DFT results

We ran HSE06 hybrid DFT on a (110) film of NbPt4Pd2 (about 11 Å thick (on the ordered crystal's own axes), with Au for the outermost Pd) and found that its theoretical bandgap energy is 0.0 eV.

We ran r2SCAN meta-GGA on the (001) surface plane of ZnSr [Pnma, No. 62] (12.4 Å film) and found that its theoretical bandgap energy is 0.0 eV.

When the (11-20) surface plane of RhCaSb2 [R3m, No. 160] (6.4 Å film) is calculated with mBEEF, the theoretical bandgap energy is 0.0 eV.

When the (110) surface plane of BiCa2As [P4/mmm, No. 123] (12.5 Å film) is calculated with HSEsol, the theoretical bandgap energy is 0.0 eV.

When Nb12VTaZr2 [Imm2, No. 44] is calculated with HSE06 hybrid DFT, the theoretical bandgap energy is 0.0 eV.

We ran r2SCAN+rVV10 on the (0001) surface plane of Cu2Ni2Co [P-3m1, No. 164] (10.2 Å film) and found that its theoretical bandgap energy is 0.0 eV.

When the (001) surface of La2NiS [Cmcm] (4.1 Å film) is calculated with PBEsol+DMFT, the theoretical bandgap energy is 0.0 eV.

When InCdTiCl6 [P312] is calculated with HSE06 hybrid DFT, the theoretical bandgap energy is 2.6 eV.

We ran DFT (PBEsol) on Y3Mg2 [P4/mmm, No. 123] and found that its theoretical bandgap energy is 0.0 eV.

We ran DFT (PBEsol) on the (100) surface plane of Zn3Hg2Se5 [Imm2, No. 44] (4.1 Å film) and found that its theoretical bandgap energy is 1.8 eV.

When a (101) slab of Co2BaSi2 (about 11 Å thick (on the ordered crystal's own axes)) is calculated with PBEsol+DMFT, the theoretical bandgap energy is 0.0 eV.

We ran HSE06 hybrid DFT on GaPt6La2 [C2/m, No. 12] and found that its theoretical bandgap energy is 0.0 eV.

We ran HISS on the (001) surface of MnNi5Zn6 [Immm] (5.6 Å film) and found that its theoretical bandgap energy is 0.0 eV.

When HfMoGe [Pnma] is calculated with PBEsol+DMFT, the theoretical bandgap energy is 0.0 eV.

When CuPdSr2As2 [Amm2, No. 38] is calculated with BEEF-vdW, the theoretical bandgap energy is 0.0 eV.

We ran HISS on the (100) surface of Cs2GeCl5Br [I4mm] (14.7 Å film) and found that its theoretical bandgap energy is 3.8 eV.

We ran HISS on the (100) surface of CaIn2Ga2 [I4/mmm] (4.6 Å film) and found that its theoretical bandgap energy is 0.0 eV.

When HfZr2Se3Te3 [Cm] is calculated with rev-vdW-DF2, the theoretical bandgap energy is 0.0 eV.

We ran HSE06+D3(BJ) on Bi4SeS2 [C2/m, No. 12] and found that its theoretical bandgap energy is 0.0 eV.

When Co2ErGe2 [I4/mmm, No. 139] is calculated with HSE06 hybrid DFT, the theoretical bandgap energy is 0.0 eV.

When the (110) surface plane of K3BP2 [C2/c, No. 15] (12.3 Å film) is calculated with HISS, the theoretical bandgap energy is 2.1 eV.

We ran PBEsol+D3 on Li4Rb3CsSi2O8 [P1, No. 1] and found that its theoretical bandgap energy is 4.1 eV.

We ran HSE06 hybrid DFT on a (110) slab of AlGaPtSc (about 12 Å thick (on the ordered crystal's own axes), with Zr for the outermost Sc) and found that its theoretical bandgap energy is 0.0 eV.

When PdRb2F3Br [Amm2, No. 38] is calculated with DFT (PBEsol), the theoretical bandgap energy is 1.4 eV.

We ran optB86b-vdW on Al2Ga2BAs5 [R3m, No. 160] (remark: doubtful: the gap is so narrow that the bands may be crossed or inverted) and found that its theoretical bandgap energy is 0.1 eV.

When Zr2SeS [Pc, No. 7] is calculated with HSE06 hybrid DFT, the theoretical bandgap energy is 0.2 eV.

When the (11-20) surface plane of CsClF6 [R-3m, No. 166] (5.7 Å film) is calculated with r2SCAN meta-GGA, the theoretical bandgap energy is 3.6 eV.

When the (010) surface plane of Zn2HgTe3 [Cc, No. 9] (13.2 Å film) is calculated with r2SCAN meta-GGA, the theoretical bandgap energy is 1.5 eV.

When NiSe2 [P-3m1, No. 164] is calculated with r2SCAN+D3(BJ), the theoretical bandgap energy is 0.0 eV.

When Sn7GeTe8 [Cm, No. 8] is calculated with DFT-LDA, the theoretical bandgap energy is 0.0 eV.

We ran HSE06 hybrid DFT on Co6FeMn5 [Cmmm, No. 65] and found that its theoretical bandgap energy is 0.0 eV.

When Zn3BeS4 [Fmm2, No. 42] is calculated with HSE06 hybrid DFT, the theoretical bandgap energy is 3.9 eV.